YPtBi (space group F-43m), +2% uniaxial strain along [111] | optB88-vdW | min. optical phonon freq. at Γ (imag. as negative): 107.7 cm-1